DFT results

At the r2SCAN level, LiNbN2 (P3m1, No. 156) shows a density of 4.76 g/cm³, an energy above competing phases of 71 meV/atom and a cohesive energy of 5.47 eV/atom.